First-principles data

## Ti2PdPt in P4/mmm
DFT-r2SCAN results
plasma frequency: 4.99 eV
rms Fermi velocity: 4.62 ×10⁵ m/s
resistivity times mean free path: 9.49 ×10⁻¹⁶ Ω m²
lowest plasma frequency: 4.55 eV
highest plasma frequency: 5.78 eV
resistivity times mean free path along best axis: 7.64 ×10⁻¹⁶ Ω m²